MACE-MPA-0 (machine-learned potential) run on Ti2Ni6B in Fm-3m, no. 225 finished: VRH shear modulus G = 28.13 GPa, Hill-averaged Young's modulus = 80.34 GPa, elastic stiffness coefficient c11 = 272.5 GPa, elastic stiffness coefficient c12 = 143.9 GPa, elastic stiffness coefficient c44 = 14.94 GPa, Hill-averaged Poisson ratio = 0.428
r2SCAN run on BiMnF6 in R-3, no. 148 finished: volume = 15.2 Å³/atom
MACE-MPA-0 (machine-learned potential) run on Ga3Al4As4Sb3 in R3m, no. 160 finished: formation enthalpy = -0.30 eV per atom
r2SCAN run on InGa5AsBi5 in P3m1, no. 156 finished: formation enthalpy = -0.08 eV per atom